Calculated properties

amorphous In-Zn-O with In:Zn = 1:3, Zn atom (bonded to 4 O; 2.53 Å from the defect) at interstitial H (charge +1; as a hydroxyl; nearest metals Zn at 2.5 Å, Zn at 2.5 Å, Zn at 2.6 Å, Zn at 2.6 Å and Zn at 2.6 Å) / LAK on r²SCAN geometries (remark: such values missed their lab check; a learned potential made the glass; includes a lasting rearrangement of the glass) / QCC C_Q for Zn-67: 9.3 MHz
the reaction Ru(cyclo[CH2CHCHCHCHCH])(C6H6)* → Ru(C6H6)* + cyclo[CH2CHCHCHCHCH]* on Ru(0001) / r²SCAN+rVV10//rev-vdW-DF2 (remark: this method puts whole depositions too far uphill) / reaction energy for separately adsorbed reactants and products: -0.43 eV
amorphous oxide with a metal composition of In:Ga:Zn = 4:2:3, O atom (bonded to 1 In, 1 Ga and 1 Zn; 3.55 Å from the defect) at an O vacancy (charge 0; the missing O was bonded to 2 In and 1 Ga; nearest metals Ga at 1.4 Å, In at 1.8 Å, In at 2.3 Å, Zn at 2.7 Å and Zn at 3.4 Å) / r²SCAN (remark: such values missed their lab check; a learned potential made the glass) / NQCC C_Q for ¹⁷O: 5.93 MHz / electric field gradient asymmetry parameter: 0.10
a-Si3N4 with an areal density of 4.3 per nm² for NH2 and 4.3 per nm² for NH, reaction [C2H3O2]* + Mo(cht)(CO)3 → [C2H3O2]Mo(cht)(CO)2* + CO (Mo(cht)(CO)3 = tricarbonyl(cycloheptatriene)molybdenum) at a full inhibitor layer of acetic acid (bound by AcOH + NH2* → C2H3O2* + NH3; 4.3 per nm²), 1.16 nm² supercell, gas pressure 10 Pa / transition-state theory on ωB97M-V//r²SCAN+rVV10 (remark: not checked against measurements; an unconfirmed saddle; its edge-sharing tetrahedra may be unusually reactive; one patch of a glass that a learned potential made; the slab has a lower form; with estimated vibrations) / lg(r_net / s⁻¹) per site, competing pathways excluded, T = 150 °C: -11.6 / lg(r_net / s⁻¹) per site, competing pathways excluded, T = 250 °C: -9.6 / lg(r_net / s⁻¹) per site, competing pathways excluded, T = 350 °C: -8.2